Task: estimate the r2SCAN+rVV10 result for the reaction O-MoOCl3* + NH3 → O-MoOCl2(NH2)* + HCl (co-reactant's ligand exchange; following O-H* + MoOCl4 → O-MoOCl3* + HCl; the grafted Mo is bonded to one O of the surface) on α-cristobalite SiO2(101) with 4.9 single silanols per nm² (1.63 nm² cell) (remark: this method missed its lab check on barriers; no saddle was found).
Answer: activation barrier (from the adsorbed state) 1.80 eV

Task: estimate the HSE06-D3(BJ)//r2SCAN+rVV10 result for the reaction Cl* + H* → HCl(g) (recombinative desorption; both atoms leave one Si atom) with both atoms from the first of two neighbouring top atoms that aren't dimerised (SiH-Cl and SiH-H) on otherwise H-saturated Si(001)(2×1) (2.36 nm² simulation cell) (remark: r2SCAN+rVV10 missed its lab check on barriers).
Answer: activation barrier 2.69 eV and reverse barrier (from the adsorbed products) 0.55 eV

Task: estimate the r2SCAN+rVV10 result for the etch step (*N)2(*NH)SiH + HF(g) → (*N)2(*NH)SiF + H2(g) (HF replacing H) on (0001) surface of β-Si<sub>3</sub>N<sub>4</sub> terminated by NH<sub>2</sub> (6.0 nm⁻²) and NH (6.0 nm⁻²) (lateral cell size: 1.50 nm²) (remark: this method missed its lab check on barriers).
Answer: activation barrier (from the adsorbed state) 1.58 eV, transition-state energy (relative to the separated reactants) 0.96 eV and reverse barrier (from the adsorbed products) 2.66 eV